Calculated properties

gaseous GeMe2(NH2), name: amidodimethylgermanium by ωB97M-V//ωB97X-D3(BJ) => root-mean-square radius of the orbital emptied by vertical ionization 1.9 Å
gaseous GeMe2F, name: fluorodimethylgermanium by ωB97M-V//ωB97X-D3(BJ) => root-mean-square radius of the orbital emptied by vertical ionization 1.7 Å
gaseous SiMe(OMe), name: methoxo(methyl)silicon by ωB97M-V//ωB97X-D3(BJ) => root-mean-square radius of the orbital emptied by vertical ionization 1.7 Å